Y at the Σ5 symmetric tilt grain boundary with [001] tilt axis and (310) GB plane in bcc Mo, one solute atom per 0.78 nm² by DFT (PBEsol) (remark: only its sign in r2SCAN was checked against measurements) → Δ(2γ_int) per solute atom in the Rice-Wang model, solute at its most stable site on either fracture surface (negative = embrittling) -2.39 eV
fluorine at the coincidence-lattice interface of ruthenium (0001) with the nitrogen-terminated (111) face of TiN, one solute atom per 1.01 nm², matched at 16:13 surface cells, rotated by 13.9°, TiN strained by 0.3% and 0.3% by DFT (r2SCAN) (remark: this method missed its lab check; an idealized interface, with no sites tried inside the TiN) → Rice-Wang embrittlement energy per solute atom, signed negative for embrittlers and positive for cohesion enhancers, solute ending up on the Ru fracture surface -2.65 eV, ΔW_sep (solute on the Ru fracture surface) -0.42 J m-2
Cu at the coincidence interface of Mo(110) with N-terminated wurtzite AlN(000-1), one solute atom per 0.84 nm², matched at 6:5 surface cells, rotated by 19.5°, AlN strained by 1.4% and -0.6% by RPBE (remark: the same calculation in r2SCAN missed its lab check; an idealized interface, with no sites tried inside the AlN; includes a transfer of charge that parted faces wouldn't have) → Rice-Wang change in work of separation per solute atom, solute on the AlN fracture surface (negative if embrittling) -0.51 eV
Cl substituting for Ni at the coincidence interface of Si-terminated NiSi2(111) with N-terminated TiN(111), one solute atom per 0.88 nm², matched at 7:12 surface cells, rotated by 10.9°, TiN strained by -2.8% and -2.8% by DFT (PBEsol) (remark: the same calculation in r2SCAN missed its lab check; an idealized interface, with no sites tried inside the TiN; the fracture surfaces are metastable; the conductor would break within itself first) → Rice-Wang change in work of separation per solute atom, solute on the NiSi2 fracture surface (negative if embrittling) -2.16 eV
silver at the Mo(110)//bcc Ta(110) coincidence interphase boundary, one solute atom per 0.63 nm², matched at 9:8 surface cells, rotated by 19.5°, Ta strained by 1.1% and 1.1% by RPBE (remark: the same calculation in r2SCAN missed its lab check; an idealized interface, with no sites tried inside the Ta; an atom of the conductor has entered the other material) → Rice-Wang embrittlement energy per solute atom, signed negative for embrittlers and positive for cohesion enhancers, solute ending up on the Mo fracture surface -2.52 eV
As in place of Si at the coincidence heterointerface of tetragonal MoSi2(110) and TiN(001), one solute atom per 1.06 nm², matched at 6:12 surface cells, rotated by 1.7°, TiN strained by 2.7% and -3.8% by RPBE (remark: the same calculation in r2SCAN missed its lab check; an idealized interface, with no sites tried inside the TiN) → Rice-Wang change in work of separation per solute atom, solute on the TiN fracture surface (negative if embrittling) 1.09 eV
Hf at the Σ13 (320)[001] symmetric tilt grain boundary in fcc Cu, one solute atom per 0.69 nm² by DFT (r2SCAN) (remark: only its sign was checked against measurements) → Δ(2γ_int) per solute atom in the Rice-Wang model, solute at its most stable site on either fracture surface (negative = embrittling) 0.83 eV, change in ideal work of separation per area, solute in its most stable free-surface site on either side 0.19 J m-2
P at the coincidence interface of Ir(111) with N-terminated wurtzite AlN(000-1), one solute atom per 0.77 nm², matched at 4:3 surface cells, rotated by 30°, AlN strained by 1% and 1% by DFT (r2SCAN) (remark: this method missed its lab check; an idealized interface, with no sites tried inside the AlN; the fracture surfaces are metastable) → Rice-Wang embrittlement energy per solute atom, signed negative for embrittlers and positive for cohesion enhancers, solute ending up on the Ir fracture surface -1.90 eV, ΔW_sep (solute on the Ir fracture surface) -0.40 J m-2
Ni at the coincidence interface of Cu(111) with two sheets of graphene, one solute atom per 0.66 nm², matched at 12:13 surface cells, rotated by 16.1°, graphene strained by -1.5% and -1.5% by RPBE+D4 (remark: the same calculation in r2SCAN missed its lab check; an idealized interface, with no sites tried inside the graphene) → Rice-Wang embrittlement energy per solute atom, signed negative for embrittlers and positive for cohesion enhancers, solute ending up on the Cu fracture surface 0.00 eV
phosphorus substituted on a Si site at the CSL interface between C54-type TiSi2(001) and N-terminated TiN(111), one solute atom per 1.38 nm², matched at 7:19 surface cells, rotated by 4.2°, TiN strained by -3.1% and -3.6%, with a the shortest axis and c the longest by DFT (PBEsol) (remark: the same calculation in r2SCAN missed its lab check; an idealized interface, with no sites tried inside the TiN; may depend strongly on the coverage; the conductor would break within itself first; the fracture surfaces are metastable) → Rice-Wang change in work of separation per solute atom, solute on the TiSi2 fracture surface (negative if embrittling) -1.14 eV
Nb at the (10-13)[1-210] symmetric tilt grain boundary of hcp Ru, one solute atom per 0.67 nm² by DFT (PBEsol) (remark: only its sign in r2SCAN was checked against measurements) → Δ(2γ_int) per solute atom in the Rice-Wang model, solute at its most stable site on either fracture surface (negative = embrittling) 0.01 eV
Zr_Cu at the (112)[1-10] symmetric tilt grain boundary in θ-CuAl2, one solute atom per 0.83 nm² by DFT (r2SCAN) (remark: not checked against measurements; may depend strongly on the coverage; the fracture surfaces are metastable) → Δ(2γ_int) per solute atom in the Rice-Wang model, solute at its most stable site on either fracture surface (negative = embrittling) -0.31 eV, change in ideal work of separation per area, solute in its most stable free-surface site on either side -0.06 J m-2, E_seg^FS (substitutional in bulk CuAl2 → lowest-energy site on either fracture surface, negative = bound) -2.33 eV
Y segregant at the N-terminated Cu(111)/TiN(111) coincidence interface, one solute atom per 0.66 nm², matched at 4:3 surface cells, rotated by 30°, TiN strained by -2.4% and -2.4% by DFT (PBEsol) (remark: the same calculation in r2SCAN missed its lab check; an idealized interface, with no sites tried inside the TiN; may depend strongly on the coverage; the two sides sheared, so it depends on the coverage) → Rice-Wang change in work of separation per solute atom, solute on the TiN fracture surface (negative if embrittling) -3.40 eV
substitutional C on Si sites at the CoSi(001)/TiN(111) interface (B20 CoSi, N-terminated TiN), one solute atom per 1.15 nm², matched at 6:15 surface cells, rotated by 0°, TiN strained by 1.5% and -2.4% by DFT (r2SCAN) (remark: this method missed its lab check; an idealized interface, with no sites tried inside the TiN; r2SCAN probably overstates its magnetism; may not be fully relaxed; the host has moments that may be an artifact; the interface was relaxed in a higher electronic state) → Rice-Wang change in work of separation per solute atom, solute on the TiN fracture surface (negative if embrittling) 0.86 eV, W_sep(segregated) − W_sep(clean) per unit area, solute on the TiN fracture surface 0.12 J m-2
Ru replacing Ti at the coherent interface between C54-TiSi2(001) and O-terminated α-quartz SiO2(0001), one solute atom per 0.59 nm², matched at 1:1 surface cells, rotated by 0.1°, SiO2 strained by -2.9% and -3.4%, with a the shortest axis and c the longest by RPBE (remark: the same calculation in r2SCAN missed its lab check; an idealized interface, with no sites tried inside the SiO2; the conductor would break within itself first; the fracture surfaces are metastable; the bare oxygen-rich face may have a lower form) → Rice-Wang change in work of separation per solute atom, solute on the TiSi2 fracture surface (negative if embrittling) -0.35 eV
interstitial H at the (11-22) twin boundary in WC-type TaN, one solute atom per 0.84 nm² by DFT (PBEsol) (remark: not checked against measurements) → Δ(2γ_int) per solute atom in the Rice-Wang model, solute at its most stable site on either fracture surface (negative = embrittling) -0.58 eV